1. LiFe5O8 (P4332): the RPA on the spins' coupling (on r2SCAN+U's orbitals) lead of parallel spins by the RPA -262 meV per magnetic atom
2. CuOsO3 (C2/m): the RPA on the spins' coupling (on r2SCAN+U's orbitals) lead of parallel spins by the RPA -301 meV per magnetic atom
3. MnNH·NH₃ (P2₁/c): the RPA on the spins' coupling (on r2SCAN+U's orbitals) lead of parallel spins by the RPA -737 meV per magnetic atom
4. CoF₃ (C2/m): the RPA on the spins' coupling (on r2SCAN+U's orbitals) lead of parallel spins by the RPA -122 meV per magnetic atom, coupling across one anion by the RPA -20.3 meV
5. CrAlO₃ (R-3): the RPA on the spins' coupling (on r2SCAN+U's orbitals) lead of parallel spins by the RPA -73 meV per magnetic atom
6. Ni₂Fe₂O₉Se₂ (P321): the RPA on the spins' coupling (on r2SCAN+U's orbitals) lead of parallel spins by the RPA -132 meV per magnetic atom
7. MoCoTeO₆ (P2₁2₁2): the RPA on the spins' coupling (on r2SCAN+U's orbitals) lead of parallel spins by the RPA -10 meV per magnetic atom, coupling across one anion by the RPA -2.6 meV